{"compound": "Ba", "space_group": "Im-3m", "system": "r2SCAN structure", "method": "HSE06 + Boltzmann transport with a constant relaxation time", "remark": "the same calculation in r2SCAN missed its lab check on Hall coefficients for a constant mean free path; the structure isn't fully relaxed", "initial slope dρ_H/dB of the ordinary Hall resistivity at 295 K (negative if electron-like) [×10⁻¹⁰ m³/C]": 10.3}
{"compound": "reaction Co(iPr-dad)2(g) + 2 SiH3N(CH3)2(g) → CoSi2(s) + 2 HN(CH3)2(g) + 10/3 CH3CCH(g) + 2 CH3CN(g) + C2H4(g) + 19/3 H2(g) + N2(g)", "system": "iPr-dad: 1,4-diisopropyl-1,4-diazabutadiene", "method": "ωB97M-V with measured sublimation enthalpies and rev-vdW-DF2's formation energy of the solid", "remark": "this method missed its lab check", "ΔH(298 K) of reaction [eV]": 7.89}
{"compound": "clean, stepped (001) surface of silicon (2×1, SB steps, rebonded edge)", "system": "reaction SiH2Cl2(g) → SiHCl2* + H* (dissociative adsorption) at two neighbouring rebonded atoms at a step's foot (bare Si and bare Si), 4.73 nm² slab cell", "method": "r²SCAN+rVV10", "remark": "this method missed its lab check on barriers; a structure isn't fully relaxed; the steps were kept buckled, though a level form with spins is lower in some methods", "activation energy for the back reaction [eV]": 2.14}
{"compound": "C2H2 dissociation (C2H2* → 2 CH*) on the Si termination of PtSi(011) (b < a < c setting)", "method": "r²SCAN+rVV10//rev-vdW-DF2", "remark": "the same calculation in rev-vdW-DF2 missed its lab check; the surface itself rearranges", "E_a from the adsorbed reactant [eV]": 2.95, "E_TS relative to the gas-phase reactant [eV]": 0.35}
{"compound": "N vacancy close to the Si3N4/GaN interface for the two polar orientations of GaN", "system": "0.8 Å into the GaN from interface 2, the N face, (000-1), of GaN against Si3N4, total charge +1, reaction: the N vacancy + H2 → 2 H on its cations", "method": "HISS + transition-state theory with a kT/h prefactor", "remark": "one path at one site in one model; the H2 is bound to the site; not checked against measurements", "log10 of the ZPE-corrected reverse rate constant in s⁻¹ at 125 °C": -6.1, "log10 of the ZPE-corrected reverse rate constant in s⁻¹ at 400 °C": 1.9}
{"compound": "one Au atom on free-standing monolayer 1H-MoS2 with two S vacancies, one in each face and as close as they can be, at 2% biaxial tension", "system": "where it lands, in a periodic sheet of 79 atoms", "method": "r²SCAN+rVV10", "HOMO level, with the atom-side vacuum level as zero [eV]": -5.28, "bottom empty electronic level, measured from the vacuum level on the side where the atom sits [eV]": -4.78}
{"compound": "Ru solute atom at the [001] symmetric tilt Σ5 (310) grain boundary in face-centred cubic Cu", "system": "A = 0.81 nm² per solute", "method": "GGA-PBEsol", "remark": "the same calculation in r2SCAN missed its lab check", "E_seg,min (from a bulk Cu substitutional site, negative if bound) [eV]": -0.24}
{"compound": "adsorbed Ru(CH3C(CH)C(CH2)CH3)(CO)3 on the (10-15) surface of ruthenium", "method": "rev-vdW-DF2", "remark": "this method missed its lab check", "formation energy ΔE_f with respect to solid ruthenium and gaseous CH4, H2O and H2 [eV]": 6.29}